Simulation summary

Ge dangling bond backed by two Si and one Ge near the interface of SiO<sub>2</sub> on relaxed Si<sub>0.5</sub>Ge<sub>0.5</sub>(001), 0.9 Å into the Si0.5Ge0.5 from interface 1, total charge +1, reaction: Ge-H + H in a bond of the channel → bare Ge + H2 by HSE06 (remark: one path at one site in one model; this method missed its lab check) => E<sub>IS</sub> relative to isolated DB⁰ + H<sub>2</sub>(g) + h⁺ at the Si<sub>0.5</sub>Ge<sub>0.5</sub> VBM -0.37 eV, activated-complex energy relative to an isolated uncharged dangling bond, H<sub>2</sub> in vacuum and a hole at the Si<sub>0.5</sub>Ge<sub>0.5</sub> valence-band top 0.72 eV, final-state energy relative to the isolated neutral dangling bond, gas-phase H<sub>2</sub> and a hole at the Si<sub>0.5</sub>Ge<sub>0.5</sub> VBM 0.33 eV
three-coordinated Si bonded to one Ge, one O and one Si near the interface of HfO<sub>2</sub>/SiO<sub>2</sub> on Si<sub>0.5</sub>Ge<sub>0.5</sub>(001) biaxially strained to Si, 0.4 Å into the Si0.5Ge0.5 from interface 4, the lower (001) face of Si0.5Ge0.5 against SiO2, total charge +1, reaction: Si-H + H on an anion → bare Si + H2 by r2SCAN (remark: one path at one site in one model; the reactants have a lower arrangement; the same calculation in HSE06 missed its lab check) => E<sub>IS</sub> relative to isolated DB⁰ + H<sub>2</sub>(g) + h⁺ at the Si<sub>0.5</sub>Ge<sub>0.5</sub> VBM 0.15 eV